r²SCAN gives the Re_Si defect in alpha-Si3N4 (on the 6c site with 4 N neighbours at a mean 1.74 Å) (remark: the spin is unsure) a Re local moment for q = 0 (PAW sphere) of 0.80 μ_B.
r²SCAN gives the Re_C defect in 4H-SiC (on the 2a site with 4 Si neighbours at a mean 1.89 Å) (remark: the spin is unsure) a Re local moment for q = +1 (PAW sphere) of 1.21 μ_B and a Re local moment for q = 0 (PAW sphere) of 0.64 μ_B.